DFT results

| Compound | Space group | Method | Result |
|---|---|---|---|
| CsAuS | Cmcm | r²SCAN+rVV10 | elastic constant C44 15.2 GPa; elastic constant C55 3.5 GPa; elastic constant C66 3.0 GPa |
| Cs2CrSe3 | Cmcm | r²SCAN+rVV10 | Cs 5p orbital occupancy per atom 6.0; centre of gravity of the occupied Cs 5p states with respect to the Fermi energy -8.79 eV; Cr 3d orbital occupancy per atom 4.8; centre of gravity of the occupied Cr 3d states with respect to the Fermi energy -2.40 eV; Se 4p orbital occupancy per atom 4.8; centre of gravity of the occupied Se 4p states with respect to the Fermi energy -2.32 eV |
| CdC2O2N2H6I2 | P-1 | r²SCAN+rVV10 shifted to the HSE06 gap | long-wavelength refractive index 1.83; high-frequency dielectric constant 3.34; RI at 589 nm 1.87; birefringence Δn at long wavelengths 0.114; birefringence Δn at 589 nm 0.124; Abbe coefficient 25 |
| FeCrV4O12 | C2 | r²SCAN+U | elastic constant C11 119 GPa; elastic constant C12 63.9 GPa; elastic constant C13 40.3 GPa; elastic constant C22 129 GPa; elastic constant C23 43.3 GPa; elastic constant C33 115 GPa |
| SrSbAsO6 | P312 | r²SCAN | incompressibility 113 GPa |
| P-phase NaNbO3 | Pbcm | r²SCAN | Nb 4d orbital occupancy per atom 2.5; DOS-weighted average of E − E_VBM over occupied Nb 4d states -3.47 eV; O 2p orbital occupancy per atom 4.9; DOS-weighted average of E − E_VBM over occupied O 2p states -2.04 eV |
| Ti2Ni2Sn | Cmmm | r²SCAN | reflectance trough wavelength 520 nm; reflectance at the dip minimum 51 % |
| AgPbMn2Cl8 | P-1 | r²SCAN+U+rVV10 | shortest Mn–Cl bond length 2.46 angstrom; shortest Ag–Cl bond length 2.60 angstrom; shortest Pb–Cl bond length 2.82 angstrom |